Crystal & Symmetry & Method & Unscreened plasma energy of the conduction electrons [eV] & Lowest principal unscreened plasma frequency [eV] & Lowest plasmon energy [eV] & Solar absorptance α$_s$ (opaque) [%] & T$_{vis}$ of a 10 nm film [%] & Hyperbolic bandwidth [eV] \\
\hline
TiFeSi & Amm2 & r2SCAN & 2.29 & 1.70 & 19.75 & 45 & 21 & 0.00 \\